Computed values

1. K7Ga9S16 (P1): r²SCAN+rVV10 modulus of rigidity 17 GPa, E 43 GPa
2. ScTi3Pt3AuGe4 (Pmm2): DFT (r2SCAN) modulus of rigidity 61 GPa, E 160 GPa
3. Ag2S (P2_12_12_1, #19): DFT (r2SCAN) modulus of rigidity 11 GPa, E 31 GPa
4. NNaS25Ta4Ti9 (P3, #143): DFT (r2SCAN) modulus of rigidity 17 GPa, E 41 GPa
5. Bi5O12Sc3 (I-43m, #217): DFT (r2SCAN) modulus of rigidity 27 GPa, E 72 GPa
6. O5V2 (C2/m, #12): DFT (r2SCAN) modulus of rigidity 35 GPa, E 88 GPa
7. Co8Fe3Si3Ti2 (P4/mmm, #123): DFT (r2SCAN) modulus of rigidity 120 GPa, E 303 GPa
8. Pt2Cu (C2/m): r²SCAN+rVV10 modulus of rigidity 84 GPa, E 227 GPa
9. HfMgO3 (R3c, #161): r²SCAN+U modulus of rigidity 98 GPa, E 247 GPa
10. fcc Cu: DFT (r2SCAN) modulus of rigidity 58 GPa, E 154 GPa; vs measured: shear modulus 48 GPa (polycrystal, 293 K), Young's modulus 117 GPa (fcc)
11. BaCdHfTe4 (Ama2, #40): r²SCAN+rVV10 modulus of rigidity 13 GPa, E 34 GPa
12. O14V13 (P-1, #2): DFT (r2SCAN) modulus of rigidity 85 GPa, E 221 GPa